Simulation summary

crystal; symmetry; method; remark; energy of mixing from PbF3 and PbCl3 in the Fm-3m structure [meV/atom]
PbCl2F; I4/mmm; PET-MAD-S 1.6 (machine-learned potential); doubtful: the cell and its end members may not have kept one structure; -2.611
Pb2ClF5; I4mm; DFT (PBEsol); doubtful: the cell and its end members may not have kept one structure; -0.770